| Crystal | Space group | Case | Functional | Remark | Energy relative to the Cm order with 37% unlike pairs [meV/atom] |
|---|---|---|---|---|---|
| Cd3MgS3Se2Zn | P1 | P1 ordered phase, 47% dissimilar pairs | r²SCAN+SOC | doubtful: it includes the strain energy of another functional's geometry | -11.08 |
| BrClFr5I3 | P-1 | P1 ordered phase, 42% dissimilar pairs | PBEsol | - | 0.963 |
| Al2As5B2In | P1 | P1 ordered phase, 50% dissimilar pairs | PBEsol | - | 10.18 |